DFT results

MgZnMnF6 (P-31c), (10-11) surface, ending in F over Zn and F and, on the other side, ending in F over F, Mn and Zn by r2SCAN+U => mean E_surf 0.71 J/m², occupied surface-state energy relative to the VBM 0.33 eV, azimuthally averaged mean surface stress (tensile > 0) 0.1 N/m
Ba2CaPd3O6 (Fmmm), palladium-on-calcium antisite by r2SCAN with HSE06 band edges => (+/0) thermodynamic transition level above the valence band edge 0.68 eV, (+/0) thermodynamic transition level below the conduction band edge 2.38 eV, (0/-) thermodynamic transition level above the valence band edge 1.57 eV, (0/-) thermodynamic transition level below the conduction band edge 1.49 eV, (-/2-) thermodynamic transition level above the valence band edge 2.37 eV, (-/2-) thermodynamic transition level below the conduction band edge 0.69 eV